Computed values

We ran r2SCAN+rVV10 on CrSSe in P63mc, no. 186 and found that its net magnetic moment μ is 0.00 Bohr magnetons per atom. We ran r2SCAN on Cs3F8Re in P63mc, no. 186 and found that its net magnetic moment μ is 0.17 Bohr magnetons per atom.